Computed values

r²SCAN shifted to the HSE06 gap run on tetragonal Zr2TiPt4Sb4 (I-42m) finished: refractive index at 589 nm (across c) = 5.55, refractive index at 589 nm (along c) = 5.25
r²SCAN+rVV10 shifted to the HSE06 gap run on rhombohedral Na2CeI6 (R-3) finished: refractive index at 589 nm (across c) = 2.47, refractive index at 589 nm (along c) = 2.51
r²SCAN shifted to the HSE06 gap run on trigonal BiCrPoO6 (P-31c) finished: refractive index at 589 nm (across c) = 3.24, refractive index at 589 nm (along c) = 2.86
r²SCAN+rVV10 shifted to the HSE06 gap run on monoclinic CH6N8O5 (P2_1/m) finished: refractive index at 589 nm (along b) = 1.43, refractive index at 589 nm (perpendicular to the ab plane) = 1.81, refractive index at 589 nm (along a) = 2.08